With PBE, we obtain for Al4AsP3 (P-43m) an electron band mass of 0.30 m_e.

With PBE, we obtain for the monoclinic HfO2 (010) surface (7.7 Å thick film) a valence band maximum below the vacuum level of 3.73 eV.

Calculations on a nanosheet of rhombohedral BiI3 (No. 148) (2-layer stack) with PBE+D3(BJ) yield a cleaving energy of 0.21 J m⁻².

Calculations on neutral germanium on the silicon site in orthorhombic ordered Ge0.5Si0.5O2 (No. 65) (pure-element reservoirs, 24-atom supercell) with SevenNet-0 (machine-learned potential) yield a formation enthalpy of 3.07 eV.

With PET-OMat-S (machine-learned potential), we obtain for hexagonal antiperovskite Ba3NSb (P63/mmc) a cell volume per atom of 34.6 Å3/atom.

Calculations on tetragonal ZnCr2O4 (No. 141) with r²SCAN yield a calculated widest gap in the density of states around EF of 2.275 eV and a calculated energy of the lowest unoccupied state relative to the highest occupied state of 2.275 eV.

Calculations on neutral vanadium on the tellurium site (next to 3 Mo) in hexagonal MoVTe4 (No. 187) (periodic cell with 24 atoms) with LDA yield a density of electronic states g(E) within roughly 0.4 eV on either side of the Fermi level of 0.504 states/eV per atom, a spin polarization around the Fermi energy of -10.57 %, a M_tot per cell of 2.952 μB and a largest local magnetic moment (spin contribution) of 0.771 μB.

With PBE+D3(BJ), we obtain for monoclinic Na3BN2 (No. 14) (remark: doubtful: it includes the strain energy of another functional's geometry) an enthalpy of formation of -0.59 eV per atom.

With HSE06, we obtain for the orthorhombic TiO2 (010) surface (No. 62) (3.7 Å thick film) an E_vac − E_CBM of 3.72 eV. Measurements on TiO2 (phase not stated) find an electron affinity of 4 eV.

Calculations on the MoPt2-type VPt2 (001) surface (8.4 Å thick film) with PBEsol yield a calculated electronic band gap of 0.00 eV.

With PBE, we obtain for cubic ZrC a density of electronic states g(E) within roughly 0.2 eV on either side of the Fermi level of 0.154 states/eV per atom and an average band velocity magnitude at EF of 5.616 10⁵ m/s.

With LDA, we obtain for the rhombohedral ordered SnSi1.5Ge0.5C2 (11-20) surface (No. 160) (6.8 Å thick film) a density of electronic states g(E) within roughly 0.2 eV on either side of the Fermi level of 0.180 states/eV per atom.